Calculated properties

formula; space group; system; functional; remark; result
V3Fe; Pm-3n; point defect Co_Fe, 1 in 8; r²SCAN; -; "lattice parameter along the a axis 4.615 Å; mean dopant–neighbour distance over the 12 closest atoms 2.587 Å; relative change in volume per atom 0.018 %"
LiScTiRuO6; P21; -; N12; -; total magnetic moment per atom 0.2 μB/atom
Ca4Zn3In; I4/mmm; -; N12; -; average DOS within approximately ±0.2 eV of the Fermi level 0.603 states/eV per atom
Pd2Ni2GeSi; P4mm; neutral point defect Si_Pd (next to 4 Ge, 4 Ni, 4 Pd and 1 Si), 24-atom cell, from the pure elements; PET-MAD-S 1.6 (machine-learned potential); -; defect formation energy 2.3 eV
Mg2Hg2Zn3CdS8; Pm; -; MACE-MPA-0 (machine-learned potential); -; "polycrystalline shear wave velocity 2.096 km/s; Debye characteristic temperature from elastic data 245.2 K"
Sr4Sb3; I-43d; neutral point defect Sb_Sr, 28-atom cell; LAK; -; average DOS within approximately ±0.4 eV of the Fermi level 0.556 states/eV per atom
Zr3CoSi2 (100); Pnma; 10.5 Å film; HSE; -; E_vac − EF 4.0 eV
Zr2PdGe2; P4/mbm; -; SevenNet-l3i5 (machine-learned potential); -; bulk modulus K 128 GPa
IrPt3Ni3; R-3; (10-11) surface, 11.0 Å film; GGA-PBEsol; -; γ_surf 2.5 J/m²
VHf2NbC4; P-1; point defect B_C (next to 3 Hf, 1 Nb and 2 V), 1 in 16; HSE; -; average DOS within approximately ±0.4 eV of the Fermi level 0.297 states/eV per atom
BaMgAsF; -; (100) film, about 11 Å thick (on the ordered crystal's own axes), with P for the outermost As; GGA-PBEsol; -; CBM depth below vacuum 2.3 eV
Pb4SSeTe2 (010); C2/m; 4.4 Å film; GGA-PBEsol; -; γ_surf 0.3 J/m²
SrAl4O7; C2/c; point defect Zr_Al (site 1 of 2), 1 in 8; GGA-PBEsol; -; net magnetic moment of the simulation cell (spin only) 0.944 μB
SrSiH6; R-3m; -; revM06; -; average volume per atom 10 Å3/atom
MgFeIr2; P4/mmm; Mn substituting for Fe, 1 in 8; r²SCAN; doubtful: it relaxed to a cell whose proportions differ from the given one's by over 8%; "average DOS within approximately ±0.4 eV of the Fermi level 0.729 states/eV per atom; spin polarization around the Fermi energy -4.65 %; net magnetic moment of the simulation cell (spin only) 1.414 μB; maximum site-projected spin moment 3.203 μB"
CuBC4N4; P-43m; Cl substituting for N, 1 in 16; DFT-LDA; doubtful: it includes the strain energy of another functional's geometry; energy of substitution 3.7 eV
FeAlGe (001); P4/nmm; 16.4 Å film; HISS; -; average DOS within approximately ±0.2 eV of the Fermi level 0.299 states/eV per atom
Mg2Rh (110); I4/mmm; 6.7 Å film; rVV10; -; E_vac − EF 4.2 eV
ZnSn2; I4/mcm; point defect Ga_Zn, 1 in 8; r²SCAN; -; energy of substitution 0.1 eV
Mg4CuSe5; Immm; -; HSE; doubtful: it includes the strain energy of another functional's geometry; formation energy per atom -1.1 eV/atom
Cd2Sn2AsP3; Fmm2; -; SevenNet-0 (machine-learned potential); -; bulk modulus K 53 GPa
Heusler Co2MnGa; Fm-3m; Pd substituting for Mn, 1 in 8; DFT-LDA; doubtful: it includes the strain energy of another functional's geometry; energy of substitution 0.6 eV
Cd2HgZnTe4; Pm; point defect In_Hg, 1 in 4; r²SCAN; -; "lattice parameter along the a axis 7.478 Å; lattice parameter b 4.569 Å; lattice parameter c 7.939 Å; mean dopant–neighbour distance over the 4 closest atoms 2.873 Å; relative change in volume per atom 1.101 %"
Au3SnP7; P21/m; Te substituting for P (site 3 of 4), 1 in 28; HSE; -; "calculated maximum bandgap in the neighbourhood of the Fermi energy 0.287 eV; calculated E_LUMO − E_HOMO 0.000 eV"
Hf2SnS5Se; Cm; -; B1WC; -; calculated electronic band gap 1.6 eV
La2Pt3NiIn2; P3m1; -; r²SCAN+rVV10; doubtful: it includes the strain energy of another functional's geometry; formation energy per atom -0.8 eV/atom
HfB12; Fm-3m; point defect Ga_B, 2.08% Ga; r²SCAN+rVV10+SOC; -; average DOS within approximately ±0.4 eV of the Fermi level 0.112 states/eV per atom
Zn2Si33C35; P1; middle pair; r²SCAN; -; "calculated maximum bandgap in the neighbourhood of the Fermi energy 1.932 eV; calculated E_LUMO − E_HOMO 0.000 eV"
Sr5Ca; P4/mmm; (101) surface, 13.2 Å film; GGA-PBEsol; -; average DOS within approximately ±0.2 eV of the Fermi level 1.332 states/eV per atom
Hf2ZrTaSi2; Fmm2; -; GGA-PBEsol; -; formation energy per atom -0.8 eV/atom
Fr2TaOCl5 (100); I4mm; 14.2 Å film; GGA-PBEsol; -; VBM depth below vacuum 6.7 eV
Ta3RuSe8; Cm; point defect I_Se (site 2 of 4), 1 in 16; r²SCAN; doubtful: a reported test of magnetic order or of stability may not show what is said of it; average DOS within approximately ±0.4 eV of the Fermi level 0.291 states/eV per atom